First-principles data

## Ag3PaCl8 (C222)
HSE06 results
calculated least direct gap: 2.68 eV
calculated band gap with spin-orbit coupling: 2.43 eV
calculated least direct gap with spin-orbit coupling: 2.43 eV

## K2As2P (Fmmm)
r2SCAN+rVV10 results
calculated least direct gap: 0.67 eV

## Fr2LiAl3F12 (francium lithium aluminum fluoride) (R-3m)
HSE06 results
calculated least direct gap: 9.27 eV
calculated band gap with spin-orbit coupling: 8.95 eV
calculated least direct gap with spin-orbit coupling: 8.95 eV

## Ba2PaAmO6 (barium protactinium americium oxide) (R-3m)
r2SCAN results
calculated least direct gap: 0.81 eV
calculated band gap with spin-orbit coupling: 0.44 eV

## Li4CoO4 (lithium cobalt oxide) (P-1)
HSE06 results
calculated least direct gap: 3.07 eV

## K3Np2ZrS6 (potassium neptunium zirconium sulfide) (C2/m)
HSE06 results
calculated least direct gap: 0.34 eV

## strontium disulfate (P-1)
HSE06 results
calculated least direct gap: 7.45 eV
calculated band gap with spin-orbit coupling: 7.42 eV

## C14H8F16I2N2 (P-1)
HSE06 results
calculated least direct gap: 5.50 eV
calculated band gap with spin-orbit coupling: 5.21 eV
calculated least direct gap with spin-orbit coupling: 5.28 eV